Rh₆ScHf₃Y₂ [I4mm, No. 107] was studied in DFT-r2SCAN, where its density ρ equals 10.53 g/cm³, its average nearest-neighbor distance equals 2.793 angstrom, its lattice constant a equals 4.580 angstrom, its lattice constant c equals 20.68 angstrom and its mean distance d_avg of the 8 nearest atoms from the Sc site equals 2.790 angstrom.
Within AM05, ZrPdHg2 [P4/mmm] is found to have a density of states within about 0.2 eV of the Fermi energy of 0.968 states/eV per atom.
Within LDA (VWN), TiZrAs₂Se₂ [C2/m, No. 12] is found to have a density of states within about 0.4 eV of the Fermi energy of 0.230 states/eV per atom.
Within DFT (LDA), Fe₅Ca [P6/mmm, No. 191] is found to have a net spin moment of 1.91 μ_B/atom.
Ca2PdAu3In2 [P3m1] (at 1 GPa) was studied in DFT-r2SCAN, where its density of states within about 0.2 eV of the Fermi energy equals 0.452 states/eV per atom.
Within DFT-PBEsol, a sheet of zinc diiodide is found to have a theoretical min. direct gap of 2.303 eV.
AgCuGa₂O₄ [P6̄m2, No. 187] was studied in DFT-HSE06, where its theoretical bandgap energy equals 1.71 eV.
Within HSE03, HgCd₃SeS₃ [P1, No. 1] is found to have a theoretical bandgap energy of 1.12 eV.
CdMg₂S₂Te [Cmc2₁, No. 36] ((001) in-plane biaxial strain of +1.5%) was studied in PET-OMAD-S+D3(BJ) (machine-learned potential), where its volume equals 25.6 Å³ per atom.
Hf7Ga2O6 [C2/m] was studied in DFT-PBEsol (remark: doubtful: two programs disagree under PBEsol), where its E_f equals -2.25 eV/atom.
Within SevenNet-l3i5 (machine-learned potential), Mg3Ga2O6 [R3m] is found to have an E_f of -2.25 eV/atom.
Within MVS, NpSbTe [P4/nmm, No. 129] is found to have a density of states within about 0.2 eV of the Fermi energy of 0.207 states/eV per atom, a DOS spin polarization near EF of 7.84 % and a maximum spin magnetic moment on a single atom of 3.892 μB.